{"formula": "Nb2RuTa", "sg": "F-43m, cubic", "xc": "r2SCAN meta-GGA", "volume-normalised absorption cross-section of a small spherical particle in water over 400–700 nm [μm²/μm³]": 10, "volume-normalised absorption cross-section of a small spherical particle in water over 700–1350 nm [μm²/μm³]": 2.7}